First-principles data

We ran r2SCAN+rVV10 on orthorhombic LaIrSb₂ in Cmmm and found that its states at the Fermi level is 0.12 per eV per atom.

We ran r2SCAN+rVV10 on cubic Ca₆YSe₈ in Fm-3m and found that its states at the Fermi level is 0.48 per eV per atom.

When rhombohedral YScAsSe in R3m is calculated with DFT-r2SCAN, the states at the Fermi level is 0.59 per eV per atom.

When monoclinic KAg₂Br₄ in C2/c is calculated with r2SCAN+rVV10, the states at the Fermi level is 0.68 per eV per atom.

When Ca2NiPtO6 in C2/m is calculated with r2SCAN+U, the states at the Fermi level is 0.44 per eV per atom.

We ran DFT-r2SCAN on YCoBN in P4/nmm and found that its states at the Fermi level is 0.23 per eV per atom.

When La2RuCu in P21/m is calculated with DFT-r2SCAN, the states at the Fermi level is 0.57 per eV per atom.

When Ta2Cr4Si5 in Ibam is calculated with DFT-r2SCAN, the states at the Fermi level is 0.52 per eV per atom.

We ran DFT-r2SCAN on tetragonal La₃YAu₄ in P4/mmm and found that its states at the Fermi level is 0.74 per eV per atom.

When Ti2TaZn in P4/mmm is calculated with DFT-r2SCAN, the states at the Fermi level is 1.06 per eV per atom.

When TiZn2In in P4/mmm is calculated with DFT-r2SCAN, the states at the Fermi level is 0.42 per eV per atom.

When monoclinic CaAu₃Ge₂ in C2/m is calculated with DFT-r2SCAN, the states at the Fermi level is 0.32 per eV per atom.